Simulation summary

1. α-Al$_{2}$O$_{3}$, complex formed by a substitutional zinc impurity at the aluminum site and a substitutional yttrium impurity at the aluminum site, charge +1, spin 1, about C1 symmetry, nucleus: O with 2 Al at 1.89 to 1.91 Å, 1 Zn at 2.05 Å and 1 Y at 2.12 Å, 2.61 Å from the atom with the most spin: r2SCAN on HSE06 geometries (remark: in a test radical the isotropic part was over 25% off the all-electron value) isotropic ¹⁷O hyperfine coupling a -35.2 MHz, axial ¹⁷O hyperfine coupling b (A∥ = a + 2b) -18.3 MHz